[HSE06 on r2SCAN geometries] amorphous InGaZnO_x (In/Ga/Zn molar ratio 5/1/3), O atom (bonded to 1 In, 1 Ga and 1 Zn; to 2 In, 1 Ga and 1 Zn without the defect; 2.79 Å from the defect) at interstitial H (charge +1; as a hydroxyl; nearest metals Ga at 2.3 Å, In at 2.5 Å, Ga at 2.8 Å, In at 2.9 Å and Zn at 3.0 Å) (remark: such values missed their lab check; a learned potential made the glass; includes a lasting rearrangement of the glass): ¹⁷O quadrupole coupling constant (C_Q) = 4.96 MHz
[HSE06 on r2SCAN geometries] amorphous Ga-Zn oxide (Ga:Zn = 5:1), O atom (bonded to 3 Ga at 1.86 to 1.94 Å), defect-free, quenched sample 5 (remark: such values missed their lab check; a learned potential made the glass): ¹⁷O quadrupole coupling constant (C_Q) = 5.42 MHz
[HSE06 on r2SCAN geometries] amorphous ternary oxide containing indium and gallium in a mole ratio of 2 to 1, O atom (bonded to 3 In and 1 Ga; 3.78 Å from the defect) at an O vacancy (charge +2; the missing O was bonded to 2 In and 1 Ga; nearest metals Ga at 2.0 Å, In at 2.3 Å, In at 2.5 Å, Ga at 2.7 Å and In at 3.0 Å) (remark: such values missed their lab check; a learned potential made the glass): ¹⁷O quadrupole coupling constant (C_Q) = -2.78 MHz
[LAK on r2SCAN geometries] amorphous In-Ga-Zn oxide (In:Ga:Zn = 2:3:1), O atom (bonded to 1 In and 2 Ga; 3.51 Å from the defect) at an O vacancy (charge +2; the missing O was bonded to 4 In; nearest metals In at 2.2 Å, In at 2.4 Å, In at 2.6 Å, Ga at 2.7 Å and In at 2.8 Å) (remark: such values missed their lab check; a learned potential made the glass; the sign means little, as η is near 1): ¹⁷O quadrupole coupling constant (C_Q) = 3.66 MHz
[LAK on r2SCAN geometries] amorphous ternary oxide containing indium and zinc in a mole ratio of 2 to 1, O atom (bonded to 3 In and 1 Zn; 2.95 Å from the defect) at an O vacancy with one H 2.7 Å away (charge -1; as H on metal; the missing O was bonded to 3 In and 1 Zn; the metals nearest to the vacant site are In at 1.5 Å, In at 2.1 Å, Zn at 2.2 Å, In at 2.4 Å and In at 3.7 Å) (remark: such values missed their lab check; a learned potential made the glass; it may ionize in a larger cell; metals trap two of the electrons, and in HSE06 such forms are almost never as stable as charge +1): ¹⁷O quadrupole coupling constant (C_Q) = 2.37 MHz
[HSE06 on r2SCAN geometries] amorphous InGaZnO_x (In/Ga/Zn molar ratio 3/2/1), O atom (bonded to 2 In and 2 Ga; 2.74 Å from the defect) at interstitial H (charge +1; as a hydroxyl; nearest metals Ga at 2.4 Å, Ga at 2.6 Å, Ga at 2.6 Å, In at 2.6 Å and In at 2.9 Å) (remark: such values missed their lab check; a learned potential made the glass): ¹⁷O quadrupole coupling constant (C_Q) = -2.41 MHz
[LAK on r2SCAN geometries] amorphous In-Ga oxide (In:Ga = 1:5), O atom (bonded to 1 In and 2 Ga; 3.43 Å from the defect) at an O vacancy with two H 4.2 and 7.2 Å away (charge +2; as one H on metal and a hydroxyl; the missing O was bonded to 3 Ga; the metals nearest to the vacant site are Ga at 1.9 Å, Ga at 2.2 Å, Ga at 2.3 Å, Ga at 3.0 Å and Ga at 3.0 Å) (remark: such values missed their lab check; a learned potential made the glass): ¹⁷O quadrupole coupling constant (C_Q) = 5.05 MHz
[LAK on r2SCAN geometries] amorphous InGaZnO_x (In/Ga/Zn molar ratio 3/1/1), O atom (bonded to 3 In; 3.00 Å from the defect) at an O vacancy with one H 3.6 Å away (charge -1; as H on metal; the missing O was bonded to 2 In and 1 Zn; the metals nearest to the vacant site are In at 1.6 Å, In at 2.1 Å, In at 2.2 Å, Zn at 2.6 Å and Zn at 3.1 Å) (remark: such values missed their lab check; a learned potential made the glass; it may ionize in a larger cell; metals trap two of the electrons, and in HSE06 such forms are almost never as stable as charge +1): ¹⁷O quadrupole coupling constant (C_Q) = -3.54 MHz
[LAK on r2SCAN geometries] amorphous ternary oxide containing gallium and zinc in a mole ratio of 2 to 1, O atom (bonded to 2 Ga; 3.50 Å from the defect) at an O vacancy (charge 0; the missing O was bonded to 2 Ga and 1 Zn; nearest metals Ga at 1.2 Å, Ga at 1.5 Å, Zn at 2.7 Å, Ga at 3.5 Å and Zn at 3.6 Å) (remark: such values missed their lab check; a learned potential made the glass; includes a lasting rearrangement of the glass): ¹⁷O quadrupole coupling constant (C_Q) = -4.80 MHz
[LAK on r2SCAN geometries] amorphous ternary oxide containing indium and zinc in a mole ratio of 5 to 1, O atom (of a hydroxyl; neighbours In at 2.17 Å (which has 5 O), In at 2.25 Å (6 O), In at 2.28 Å (6 O); H at 0.995 Å; 0.99 Å from the defect) at interstitial H (charge -1; as a hydroxyl; nearest metals In at 2.6 Å, In at 2.6 Å, In at 2.7 Å, Zn at 2.9 Å and In at 2.9 Å) (remark: such values missed their lab check; a learned potential made the glass; it may ionize in a larger cell; metals trap two of the electrons, and in HSE06 such forms are almost never as stable as charge +1; includes a lasting rearrangement of the glass): ¹⁷O quadrupole coupling constant (C_Q) = -5.18 MHz, electric field gradient asymmetry parameter = 0.65
[HSE06 on r2SCAN geometries] Ga₂O₃ (amorphous), O atom (bonded to 3 Ga at 1.82 to 1.89 Å), sample 8, generated by quenching, no defect introduced (remark: such values missed their lab check; a learned potential made the glass): ¹⁷O quadrupole coupling constant (C_Q) = 5.01 MHz
[HSE06 on r2SCAN geometries] amorphous In-Ga oxide (In:Ga = 1:2), O atom (bonded to 2 In and 1 Ga; 2.51 Å from the defect) at an O vacancy holding two H (charge +2; as one H on metal and a hydroxyl; the missing O was bonded to 1 In and 2 Ga; nearest metals Ga at 1.9 Å, In at 2.2 Å, Ga at 2.5 Å, Ga at 2.8 Å and Ga at 3.6 Å) (remark: such values missed their lab check; a learned potential made the glass): ¹⁷O quadrupole coupling constant (C_Q) = -3.80 MHz
[r²SCAN] amorphous ternary oxide containing indium and gallium in a mole ratio of 1 to 1, O atom (bonded to 1 In and 2 Ga; 2.70 Å from the defect) at interstitial H (charge -1; as H on metal; nearest metals Ga at 1.8 Å, In at 1.9 Å, In at 3.0 Å, In at 3.6 Å and In at 3.7 Å) (remark: such values missed their lab check; a learned potential made the glass; usually not the lowest form at this charge; includes a lasting rearrangement of the glass): ¹⁷O quadrupole coupling constant (C_Q) = -5.95 MHz, electric field gradient asymmetry parameter = 0.87
[HSE06 on r2SCAN geometries] amorphous In-Ga-Zn oxide (In:Ga:Zn = 1:4:1), O atom (bonded to 1 In and 2 Ga; 2.83 Å from the defect) at an O vacancy (charge 0; the missing O was bonded to 3 Ga; nearest metals Ga at 1.4 Å, Ga at 1.7 Å, Ga at 2.4 Å, Ga at 3.5 Å and In at 3.6 Å) (remark: such values missed their lab check; a learned potential made the glass): ¹⁷O quadrupole coupling constant (C_Q) = 4.63 MHz
[r²SCAN] amorphous Ga-Zn oxide (Ga:Zn = 1:1), O atom (bonded to 1 Ga and 3 Zn; 3.33 Å from the defect) at an O vacancy (charge 0; the missing O was bonded to 2 Ga and 1 Zn; nearest metals Ga at 1.4 Å, Zn at 1.9 Å, Ga at 2.0 Å, Ga at 3.3 Å and Ga at 3.4 Å) (remark: such values missed their lab check; a learned potential made the glass): ¹⁷O quadrupole coupling constant (C_Q) = -3.56 MHz, electric field gradient asymmetry parameter = 0.31
[r²SCAN] InGaZnO₄ (amorphous), O atom (neighbours Zn at 1.98 Å (which has 5 O), Zn at 1.99 Å (5 O), In at 2.09 Å (6 O), In at 2.40 Å (5 O); 2.6 Å from the defect) at an O vacancy holding one H (charge -1; as H on metal; the missing O was bonded to 1 In and 2 Ga; nearest metals Ga at 1.7 Å, Ga at 1.8 Å, In at 2.4 Å, Zn at 2.8 Å and Zn at 3.2 Å) (remark: such values missed their lab check; a learned potential made the glass; metals trap two of the electrons, and in HSE06 such forms are almost never as stable as charge +1): ¹⁷O quadrupole coupling constant (C_Q) = 2.29 MHz, electric field gradient asymmetry parameter = 0.78
[HSE06 on r2SCAN geometries] amorphous In-Zn oxide (In:Zn = 1:1), O atom (bonded to 1 In and 2 Zn; 2.74 Å from the defect) at interstitial H (charge +1; as a hydroxyl; nearest metals In at 2.4 Å, Zn at 2.4 Å, In at 2.7 Å, Zn at 2.7 Å and In at 2.7 Å) (remark: such values missed their lab check; a learned potential made the glass): ¹⁷O quadrupole coupling constant (C_Q) = 2.31 MHz
[HSE06 on r2SCAN geometries] amorphous In-Ga oxide (In:Ga = 3:1), O atom (neighbours In at 2.05 Å (which has 4 O), In at 2.11 Å (6 O), In at 2.13 Å (4 O); 2.97 Å from the defect) at an O vacancy with one H 3.7 Å away (charge -1; as H on metal; the missing O was bonded to 2 In and 1 Ga; the metals nearest to the vacant site are In at 2.0 Å, In at 2.0 Å, In at 3.4 Å, In at 3.4 Å and In at 3.5 Å) (remark: such values missed their lab check; a learned potential made the glass; metals trap two of the electrons, and in HSE06 such forms are almost never as stable as charge +1): ¹⁷O quadrupole coupling constant (C_Q) = 5.60 MHz, electric field gradient asymmetry parameter = 0.38